DFT results

Task: estimate the TASK result for Ge_Zn + H near the interface of amorphous Al2O3 on amorphous InGaZn4O7 (depth in a-InGaZn4O7 = 2.3 Å, relative to interface 1) (remark: one site in one model; one charge is only metastable; the glass itself may hold the carrier; includes a wider rearrangement of the stack; its depth differs with its charge; the same calculation in HSE06 missed its lab check).
Answer: transition level above valence band of amorphous InGaZn4O7 (+3/+2) 2.30 eV

Task: estimate the HSE06 result for oxygen vacancy near the a-HfO2/a-InGaZn4O7 interface (distance to interface 2 = 5.1 Å, in a-InGaZn4O7, nearest neighbors 2 × Ga, 2 × Zn) (remark: one site in one model; one charge is only metastable; the glass itself may hold the carrier; the defect moves or rebonds away from this site; a lower structure may be missing; this method missed its lab check).
Answer: transition level above valence band of amorphous InGaZn4O7 (+2/0) 3.07 eV, transition level below conduction band of amorphous InGaZn4O7 (+2/0) -0.59 eV, transition level above valence band of amorphous HfO2 (+2/0) 3.10 eV and transition level below conduction band of amorphous HfO2 (+2/0) 2.46 eV